Compound  Space group  Functional  Result
BaAuO2  C2/m  the study of doping limits (r2SCAN, against HSE06's band edges)  p-type doping limit above the valence-band top -0.17 eV
CaSnSr  Pnma  HSE06+D3  magnetic moment 0.00 μB/atom